Simulation summary

HSE06 gives Ag$_4$Al in Immm, no. 71 (P = 15 GPa) a computed band gap of 0.00 eV. PBEsol predicts that BaCa$_3$Zn$_4$Ge$_4$ in C2/m, no. 12 (-1.6% [001] uniaxial strain) has a computed band gap of 0.00 eV. HSE12s gives Ta3Ru in Pm-3n a computed band gap of 0.00 eV. HSE06 predicts that PdP$_2$ (palladium diphosphide) in C2/c, no. 15 (-2.4% strain along [001], no Poisson relaxation) has a computed band gap of 1.10 eV. When unstrained PdP2 (C2/c) is measured, the band gap is 0.65 eV.